Simulation summary

crystal	symmetry	case	theory	result
Sr$_4$Al$_6$O$_{11}$Te	Cm	-	HSE06 hybrid DFT	calculated least direct gap 4.07 eV
Mo$_3$Si$_4$	I4/mmm	wavelength: 1550, thickness: 10	PBEsol, from the optical spectrum	plasma energy of the free electrons 2.36 eV